Simulation summary

* θ-CuGa₂ (space group P4/mmm), biaxially strained by +4.5% in the (001) plane: PBE+D3(BJ) calculated bandgap energy 0.00 eV
* HfTiMo2 (space group P2/m), at 6 GPa: CHGNet 0.3.0 (machine-learned potential) atomic volume 16.8 A^3/atom
* defect chalcopyrite HgGa2Te4 (space group I-4): LDA E_f -0.24 eV per atom
* ScFeGe (space group P-62m): PET-OMat-S (machine-learned potential) atomic volume 16.0 A^3/atom